- BaSb3 (P2_1/c, monoclinic): vdW-DF-C09 (remark: doubtful: the gap is so narrow that the bands may be inverted) conduction-band effective mass 1.51 mₑ
- AuAgCs8Br6 (Immm, orthorhombic): r2SCAN (remark: doubtful) hole effective mass mh* harmonically averaged over directions 2.379 mₑ
- AgYSe2 (C2/m, monoclinic), biaxially strained by +3% in the (100) plane: r2SCAN computed band-gap energy 2.23 eV
- Fe3Cr (Pm-3n, cubic): PET-OMat-S (machine-learned potential) bulk elastic modulus 216 GPa
- Al2RhFe (P4/mmm, tetragonal): PBEsol N(E) within ~0.2 eV of EF 0.656 states/eV per atom, average Fermi velocity 3.253 10⁵ m/s, degree of spin polarisation around EF -54.98 %, GH 118.1 GPa, polycrystalline Young's modulus (Hill) 296.4 GPa, C11 323.9 GPa
- Ge5Si10C (P3m1, trigonal): PBEsol volume 19.7 Å^3/atom
- AgGaO2 (Pna21), +3.6% shear strain between [001] and [010]: HSE06 computed band-gap energy 1.84 eV; vs experimental value: unstrained AgGaO2 (β, Pna21): band gap 2.1 eV
- Cr2FePt9 (P4/mmm): PBEsol+SOC N(E) within ~0.4 eV of EF 1.107 states/eV per atom, largest on-site spin moment 3.253 Bohr magnetons, max. abs. orbital moment on a single atom 0.160 Bohr magnetons
- KNaBeGeCl6 (R3): r2SCAN length of lattice vector a 6.754 Å, c-axis length 21.27 Å, mass per unit volume 2.113 g/cm^3, mean distance to the closest neighbouring atom 2.305 Å
- In3S4 (Fd-3m): LDA N(E) within ~0.4 eV of EF 0.317 states/eV per atom
- ordered NbSe0.5S0.5 (Cm, monoclinic), biaxially strained by +2% in the (001) plane: PET-MAD-S 1.6 (machine-learned potential) total energy per atom referenced to zero strain 9.008 meV/atom, half-trace of the in-plane stress tensor (compression negative) 4.258 GPa
- TlPtSe (C2/m, monoclinic): r2SCAN computed band-gap energy 0.00 eV
- pyrite-type GeN2 (Pa-3, cubic), -3% [111] uniaxial strain, lateral dimensions fixed: PBEsol absorption edge at α = 10 μm⁻¹ 3.773 eV, reflectivity R(λ = 589 nm) 22.25 %, n(589 nm) 2.785, extinction coefficient k at 589 nm 0.000, n(193 nm) 3.030, extinction coefficient k at 193 nm 1.888
- BaZnInGa2 (Imm2): r2SCAN+SOC volume 23.8 Å^3/atom
- C6H3Cl3 (C2/c), at 2 GPa: HSE06+D3 conduction-band effective mass 2.83 mₑ
- Pd4MnSc5 (P4/mmm, tetragonal): MS0 computed band-gap energy 0.00 eV
- Fe3As (Pm-3n, cubic): RPA@PBEsol (remark: doubtful: it includes the strain energy of another functional's geometry) ΔHf -0.10 eV/atom
- ordered WAl0.5In0.5S4 (Cm, monoclinic): B1WC computed band-gap energy 0.95 eV
- ZrTa4 (I4/m, tetragonal): LDA N(E) within ~0.2 eV of EF 1.454 states/eV per atom
- ordered Mg6ZnIn1.5Ga0.5 (P-6, hexagonal), (10-10) in-plane biaxial strain of +3%, no out-of-plane cell relaxation: PET-OMat-S (machine-learned potential) total energy per atom referenced to zero strain 10.82 meV/atom, half-trace of the in-plane stress tensor (compression negative) 2.497 GPa
- Sn2AgSe3 (Immm, orthorhombic): TPSS computed band-gap energy 0.00 eV
- C24H16S2 (P2_1/c, monoclinic), under 0.5 GPa pressure: HSE06+D3 conduction-band effective mass 1.93 mₑ
- AlInScN3 (P3m1, trigonal), uniaxial strain ε = -2.4% along [0001]: SevenNet-l3i5 (machine-learned potential) total energy per atom referenced to zero strain 2.815 meV/atom, stress along the uniaxial loading direction (positive for tension) -2.607 GPa
- CoCuC4N4Se4 (I-4, tetragonal): HSE06 (remark: doubtful) computed band-gap energy 0.27 eV
- Ag4CuCo3 (P4/mmm, tetragonal): PBEsol mass per unit volume 10.13 g/cm^3, mean distance to the closest neighbouring atom 2.664 Å, length of lattice vector a 2.664 Å, c-axis length 15.52 Å, mean distance between the Ag site and its first-shell neighbors 2.739 Å
- Zn2Sn3Te5 (R-3m, rhombohedral): PET-OMat-S (machine-learned potential) (remark: without LO-TO splitting) top zone-centre optical mode 137 cm-1
- AgSr2LiP2 (P-6m2, hexagonal): r2SCAN computed band-gap energy 0.96 eV
- Ti2FeIr2CuGa2 (P-4m2): PBEsol volume 13.6 Å^3/atom
- 1T-molybdenum disulfide, under 2 GPa pressure: PBEsol+DMFT largest paramagnetic-state d-shell local moment at long times 0.081 Bohr magnetons, max. d-shell μ_inst 1.764 Bohr magnetons, mass enhancement factor 1.092
- CoTi3S6 (R-3, rhombohedral): r2SCAN volume 16.5 Å^3/atom
- ordered Mg1.5Zn0.5PbS2Se (P1, triclinic): HSE06 (remark: doubtful: the result may have an error that comes from the set-up or the analysis) conduction-band effective mass 0.43 mₑ
- ferroelectric lithium tantalate: PBEsol (remark: without LO-TO splitting) top zone-centre optical mode 906 cm-1